Within PBEsol, Cd₂HgSSe₂ (space group Cm, no. 8) is found to have a shear modulus (Hill average) of 15.51 GPa, a Young's modulus (Hill average) of 42.51 GPa, a Poisson's ratio (Hill average) of 0.370, a longitudinal speed of sound in a polycrystal of 3.465 km/s, a transverse speed of sound in a polycrystal of 1.572 km/s and an elastic Debye temperature of 175.6 K.